Calculated properties

Task: estimate the ωB97M-V//r2SCAN+rVV10 result for the reaction N-H* + Hf(NMe2)4 → N-Hf(NMe2)3* + HNMe2 (Hf(NMe2)4 = tetrakis(dimethylamido)hafnium) at a full inhibitor layer of (dimethylamino)trimethylsilane (bound by SiMe3(NMe2) + H* → SiC3H9* + C2H7N; 2.0 per nm²), less one molecule per cell, on β-Si3N4(0001) with 6.0 OH and 6.0 NH per nm² (1.50 nm² cell) (remark: not checked against measurements; an unconfirmed saddle; other bonds change too; the slab has a lower form).
Answer: saddle-point energy relative to the isolated reactants 0.01 eV, activation barrier relative to the adsorbed state 1.42 eV and increase in TS energy caused by the inhibitor, relative to the uninhibited surface, each at its best site 0.41 eV